* (11-21) Ti6Sn2As surface (P-62m): r2SCAN adsorption energy of intact H2O (r²SCAN) -0.95 eV
* La3Zn3Si2 (Cmcm): r2SCAN formation energy from the elements -0.56 eV per atom
* ordered Ga0.75Al0.25P (I-42m), Ni on the Al site: the study of a defect (r2SCAN, against HSE06's band edges) E_form (mid-gap Fermi level, growth conditions favoring the defect) 1.44 eV
* AlTeI (P21/c): r2SCAN+rVV10 net spin moment 0.00 μ_B/atom
* YInSe2 (R-3m): HSE06 calculated bandgap 1.25 eV
* Ba4ZrN4 (P-1): the study of doping limits (r2SCAN, against HSE06's band edges) n-type doping limit below the CBM 0.17 eV, p-type pinning energy relative to the VBM 0.73 eV, doping limit (lesser of n-type and p-type) 0.17 eV
* PbIn2S4 (Pnma): r2SCAN+rVV10 formation energy of the most stable exchange antisite pair 1.83 eV
* Rb2AsS3 (C2/m), neutral S vacancy, S-rich: r2SCAN formation enthalpy 0.78 eV
* HeCa16 (Im-3m), no spin: r2SCAN cell volume per atom 41.5 Å3/atom
* Ti5P3 (P63/mcm): r2SCAN G 63 GPa, tensile modulus 166 GPa
* ordered Hf0.5Zr0.5O2 (P-4m2), Er on the Zr site: the study of a defect (r2SCAN, against HSE06's band edges) E_form (mid-gap Fermi level, growth conditions favoring the defect) -0.37 eV
* ordered Ba0.2Sr0.8O (R-3m): HSE06 calculated bandgap 4.21 eV